{"formula": "orthorhombic silver telluride Ag2Te", "sg": "Pnma, orthorhombic", "xc": "r2SCAN", "magnetization M [μB per atom]": 0.00}
{"formula": "Pb2CdWO6", "sg": "R3", "xc": "HSE06", "formation enthalpy [eV/atom]": -1.53}
{"formula": "cubic strontium magnesium iridium oxide Sr2MgIrO6", "sg": "Fm-3m, cubic", "xc": "r2SCAN", "density ρ [g/cm3]": 6.60, "formation energy with respect to competing phases [meV atom⁻¹]": -69, "cohesive energy [eV/atom]": 5.26}
{"formula": "rhombohedral Br2IRb", "sg": "R-3m, rhombohedral", "xc": "r2SCAN", "main component V_zz of the iodine EFG tensor [10²¹ V/m²]": 165.20, "iodine quadrupole asymmetry parameter": 0.00, "frequency of the upper ¹²⁷I NQR line [MHz]": 824.5}
{"formula": "monoclinic BaGeP2S6", "sg": "P2_1, monoclinic", "xc": "r2SCAN+rVV10", "calculated E_g [eV]": 2.82}
{"formula": "hexagonal HS2Y2", "sg": "P6_3/mmc, hexagonal", "xc": "r2SCAN+rVV10", "width of the hyperbolic energy window [eV]": 0.00, "C*": 16, "color coordinate L*": 53, "redness (a*)": 6, "colour coordinate b*": 15, "minimum plasma energy over polarizations [eV]": 2.86}
{"formula": "YMgPd2", "sg": "Fm-3m", "xc": "r2SCAN", "solar absorptance α_s (flat surface) [%]": 28, "negative of the ratio of the real to the imaginary part of the permittivity at 633 nm": 0.98, "reflectance (633 nm) [%]": 58, "visible light transmittance of a film 10 nm thick [%]": 53, "variation of reflectance R with polarisation at 633 nm [points]": 0, "intermediate-to-maximum principal plasma frequency ratio": 1}
{"formula": "rhombohedral lutetium gold oxide LuAuO2", "sg": "R-3m, rhombohedral", "case": "gap: HSE06, wavelength: 589, thickness: 500", "xc": "r2SCAN+rVV10", "calculated Kane energy E_P of the lowest direct interband transition [eV]": 5.72}